Computed values

| Formula | Symmetry | Case | Method | Remark | Result |
|---|---|---|---|---|---|
| Pt<sub>2</sub>In<sub>3</sub> | P-3m1 | Ir<sub>Pt</sub> defect, on 1 of 12 sublattice sites | DFT-LDA | - | electronic density of states near the Fermi level (within about 0.4 eV) 0.263 states/eV per atom |
| tetragonal caesium superoxide | - | - | r²SCAN | - | electronic density of states near the Fermi level (within about 0.4 eV) 1.497 states/eV per atom |
| Fe<sub>3</sub>CoNi<sub>6</sub> | P2<sub>1</sub>/m | - | r2SCAN+rVV10 | - | electronic density of states near the Fermi level (within about 0.4 eV) 0.647 states/eV per atom; spin polarization near E<sub>F</sub> -58.32 %; maximum local spin moment 3.116 μB |
| MnFe<sub>4</sub>Pt<sub>4</sub>Ni | P4mm | Ru<sub>Fe</sub> defect (site 2 of 4), with 12.5% ruthenium | MS-B86bl | not the ground state | electronic density of states near the Fermi level (within about 0.4 eV) 0.704 states/eV per atom; spin polarization near E<sub>F</sub> -28.80 %; net magnetic moment of the simulation cell (spin only) 33.13 μB; maximum local spin moment 3.758 μB |
| NbSn<sub>2</sub>S<sub>6</sub> | - | two-dimensional (2D) nanosheet | GGA-PBEsol | - | electronic density of states near the Fermi level (within about 0.4 eV) 0.233 states/eV per atom |
| Fe<sub>6</sub>GaGe | Fm-3m | - | vdW-DF-cx | - | electronic density of states near the Fermi level (within about 0.4 eV) 0.705 states/eV per atom; spin polarization near E<sub>F</sub> -42.91 %; maximum local spin moment 2.240 μB |
| ordered Ta<sub>0.375</sub>Nb<sub>0.625</sub>N | P3m1 | - | TPSS | - | electronic density of states near the Fermi level (within about 0.4 eV) 0.119 states/eV per atom |
| Y4RuIr | C2/c | - | DFT-LDA | - | electronic density of states near the Fermi level (within about 0.4 eV) 0.845 states/eV per atom |
| PdPtGe | I-4m2 | Co<sub>Pt</sub> defect, with 12.5% cobalt | N12 | - | electronic density of states near the Fermi level (within about 0.4 eV) 0.415 states/eV per atom |
| MnNiSe<sub>4</sub> | C2/m | - | r2SCAN+rVV10 | - | electronic density of states near the Fermi level (within about 0.4 eV) 0.421 states/eV per atom; spin polarization near E<sub>F</sub> -1.15 %; maximum local spin moment 3.190 μB |
| TiCuAl | Amm2 | - | r²SCAN | - | electronic density of states near the Fermi level (within about 0.4 eV) 0.513 states/eV per atom; spin polarization near E<sub>F</sub> -3.19 %; maximum local spin moment 1.198 μB |
| Ti<sub>2</sub>ZnSb<sub>3</sub> | P-4m2 | - | DFT-LDA | - | electronic density of states near the Fermi level (within about 0.4 eV) 0.660 states/eV per atom |
| δ-yttrium(II) hydride | - | - | vdW-DF2 | - | electronic density of states near the Fermi level (within about 0.4 eV) 0.236 states/eV per atom |
| PtPd<sub>3</sub>Au<sub>2</sub> | P4/mmm | - | HSE12s | - | electronic density of states near the Fermi level (within about 0.4 eV) 0.751 states/eV per atom |
| nickel cobalt oxide | Imma | - | r²SCAN | - | electronic density of states near the Fermi level (within about 0.4 eV) 0.391 states/eV per atom; spin polarization near E<sub>F</sub> 32.16 %; maximum local spin moment 2.388 μB |
| Pd<sub>2</sub>AuGa<sub>2</sub> | P4/mbm | Cu<sub>Au</sub> defect, on 1 of 6 sublattice sites | GGA-PBEsol | - | electronic density of states near the Fermi level (within about 0.4 eV) 0.300 states/eV per atom |
| La<sub>2</sub>Pd<sub>2</sub>Bi | P4/mbm | neutral V<sub>La</sub> defect, periodic cell with 30 atoms | r²SCAN | - | electronic density of states near the Fermi level (within about 0.4 eV) 0.570 states/eV per atom |
| Ba<sub>2</sub>CuGe<sub>3</sub> | Fmmm | neutral V<sub>Ge</sub> defect (site 1 of 2), periodic cell with 24 atoms | r2SCAN+SOC | - | electronic density of states near the Fermi level (within about 0.4 eV) 0.368 states/eV per atom |
| Be<sub>17</sub>Zr<sub>2</sub> | R-3m | - | HSEsol+SOC | - | electronic density of states near the Fermi level (within about 0.4 eV) 0.137 states/eV per atom |
| CaLa<sub>2</sub>CrO<sub>6</sub> | R-3 | W<sub>Cr</sub> defect, on 1 of 4 sublattice sites | r²SCAN | doubtful: the cells may differ in a second way, such as a distortion that only some of them made, so their differences needn't come from the stated change | electronic density of states near the Fermi level (within about 0.4 eV) 0.223 states/eV per atom |
| Pt<sub>2</sub>Si<sub>3</sub> | P6<sub>3</sub>/mmc | Bi<sub>Si</sub> defect (6-fold site), with 4.17% bismuth | HSE | - | electronic density of states near the Fermi level (within about 0.4 eV) 0.253 states/eV per atom |
| Au<sub>2</sub>AgSn<sub>4</sub> | R-3m | - | HSE | - | electronic density of states near the Fermi level (within about 0.4 eV) 0.348 states/eV per atom |
| Ta<sub>2</sub>Nb<sub>9</sub> | C2/m | - | GGA-PBEsol | - | electronic density of states near the Fermi level (within about 0.4 eV) 1.388 states/eV per atom |
| NaNi<sub>2</sub>In<sub>2</sub> | P-1 | - | GAM | - | electronic density of states near the Fermi level (within about 0.4 eV) 0.680 states/eV per atom |
| Ba<sub>2</sub>Pt<sub>6</sub>GaAs | R-3m | neutral Ga<sub>i</sub> defect, periodic cell with 30 atoms | HSE | - | electronic density of states near the Fermi level (within about 0.4 eV) 0.271 states/eV per atom |
| trichromium silicide | Pm-3n | Ir<sub>Cr</sub> defect, on 1 of 24 sublattice sites | AM05 | - | electronic density of states near the Fermi level (within about 0.4 eV) 0.762 states/eV per atom |
| La<sub>6</sub>RhSn<sub>2</sub> | P31m | - | optPBE-vdW | - | electronic density of states near the Fermi level (within about 0.4 eV) 1.307 states/eV per atom |
| ordered W<sub>0.5</sub>Mo<sub>0.5</sub>Ru<sub>3</sub> | P-3m1 | - | GGA-PBEsol | - | electronic density of states near the Fermi level (within about 0.4 eV) 0.985 states/eV per atom |
| ordered TiP<sub>0.5</sub>Sb<sub>0.5</sub> | P6<sub>3</sub>/mmc | Sn<sub>Sb</sub> defect, on 1 of 8 sublattice sites | MVS | - | electronic density of states near the Fermi level (within about 0.4 eV) 0.494 states/eV per atom |
| L12 titanium trialuminide | Pm-3m | - | WC | - | electronic density of states near the Fermi level (within about 0.4 eV) 0.557 states/eV per atom |
| MgPd<sub>4</sub>Sn<sub>2</sub> | R-3m | Cu<sub>Pd</sub> defect (5-fold site), on 1 of 16 sublattice sites | r2SCAN+rVV10 | - | electronic density of states near the Fermi level (within about 0.4 eV) 0.416 states/eV per atom |
| TiWPt<sub>2</sub>Al<sub>4</sub> | Pmm2 | neutral Pt<sub>Al</sub> defect (site 4 of 4), periodic cell with 32 atoms | GGA-PBEsol | - | electronic density of states near the Fermi level (within about 0.4 eV) 0.633 states/eV per atom |